Calculated properties

formula & space group & system & functional & remark & result \\
\hline
Cs6As2Se7 & P21 & - & HSE06+D3 & - & net spin moment 0.00 μ_B/atom \\
tetragonal Al1 Re4 V2 W1 & I4/mmm & (112) surface & DFT-r2SCAN & - & surface formation energy 3.57 J/m^2 \\
trigonal Ir16 O48 Ti1 Y7 & P31m & - & DFT-r2SCAN & - & density 8.57 g cm⁻³; E$_{compound}$ − E$_{competing}$ phases 101 meV atom⁻¹; E$_{coh}$ 5.57 eV atom⁻¹; electronic density of states at the Fermi level N(E$_F$) 0.25 per eV per atom \\
monoclinic Ag2 In2 Se1 Te3 & C2 & - & r²SCAN+rVV10 & - & net spin moment 0.00 μ_B/atom \\
cubic aluminum phosphide & - & - & derived from a search for surface states (r²SCAN) & - & semilocal E$_g$(surface)/E$_g$(bulk) 79 % \\
SbAsSe3 & Pnma & - & HSE06+D3 & - & formation energy from the elements -0.19 eV atom⁻¹ \\
MoGa2 & Fddd & (301) surface & DFT-r2SCAN & - & surface formation energy 1.58 J/m^2 \\
delafossite silver aluminate & R$\bar{3}$m & - & DFT-r2SCAN & - & formation energy from the elements -2.19 eV atom⁻¹ \\
orthorhombic In4 Mg3 & Cmmm & (171) surface & r²SCAN+rVV10 & - & surface formation energy 0.60 J/m^2 \\
orthorhombic Ge4 Y3 & Cmcm & - & DFT-r2SCAN & - & elongation of the Wulff shape 1.04; flatness of the Wulff construction 1.05; dominant facet family's share of the equilibrium crystal shape (ECS) area 23 %; weighted surface energy γ̄ (Wulff shape) 1.03 J/m^2; 5 nm particle formation energy -0.689 eV atom⁻¹; ECS sphericity 0.95 \\
Ti5TaC6 & C2/m & (10-1) surface & DFT-r2SCAN & on (10−1), N next to Ti, H to C & r2SCAN energy of NH$_3$ fragments coadsorbed on neighboring sites 0.10 eV \\
monoclinic Li2 Na3 Nb1 O6 & C2/c & - & DFT-r2SCAN & - & formation energy from the elements -2.04 eV atom⁻¹ \\